First-principles data

crystal & symmetry & case & theory & remark & result \\
\hline
Ag$_5$Cu$_2$ & R$\bar{3}$m & substitutional Zn impurity at the Ag site (site 1 of 3), substituted fraction x = 1/20 & GGA-PBEsol & doubtful & substitutional energy -0.27 eV \\
double perovskite Ca$_2$CrSbO$_6$ (0 1 0) & - & 8.3 Å thick film & GGA-PBEsol & - & specific surface energy 1.04 J/m² \\